formula & space group & case & theory & remark & result \\
\hline
Ga4GeSb2Te & I-4 & - & r2SCAN+rVV10 & - & V/N 27 Å³/atom \\
Ba$_2$AsCl & R$\bar{3}$m & - & HSEsol & - & formation energy -1.9 eV per atom \\
Sc$_3$Co$_2$In$_4$ & P$\bar{6}$ & - & GGA-PBEsol & - & V/N 19 Å³/atom \\
Co$_3$B$_2$ & P4/mbm & - & Meep, on r2SCAN & - & wire-grid polarizer extinction ratio at 248 nm 32.2 dB; WGP transmittance at 248 nm 44 % \\
MgIn2GeN4 & I-42m & (112) surface & r2SCAN meta-GGA & may be polar & γ$_{surf}$ 2.1 J/m2 \\
Hf$_8$C$_5$ & R$\bar{3}$m & - & r2SCAN meta-GGA & - & transport spin polarization (negative if minority spins dominate) 0.00 %; min. plasma freq. over all directions 2.33 eV; largest principal plasma frequency 2.37 eV; ρ$_{0λ}$ 32.3 10⁻¹⁶ Ω m²; best-axis resistivity scaling figure of merit ρ$_0$ × λ 32.2 10⁻¹⁶ Ω m²; resistivity–mean free path product along the least favorable axis 32.4 10⁻¹⁶ Ω m² \\
Pr$_4$InTe$_3$ & Pm$\bar{3}$m & - & r2SCAN+rVV10 & - & V/N 33 Å³/atom \\
BaPd$_2$S$_3$ & P2$_1$/m & - & DD-r2SCANH with spin-orbit coupling & - & theoretical VBM–CBM gap 1.6 eV \\